DFT results

Formula  Symmetry  System  Method  Result
SnGe7  Cm  -  PBE+rVV10L  density of states within about 0.2 eV of the Fermi energy 0.046 states/eV per atom
Sc₂YAlO₆  R3, No. 146  -  DFT-PBE  formation energy from the elements -3.34 eV per atom
Ag₃Ni  Pm3̄m, No. 221  -  SevenNet-0 (machine-learned potential)  K0 90 GPa
W2MoSi6  Fmmm  -0.75% uniaxial strain along [001]  DFT-PBEsol  longest Mo bond length in the first coordination shell 2.621 angstrom; average transverse strain 0.099 %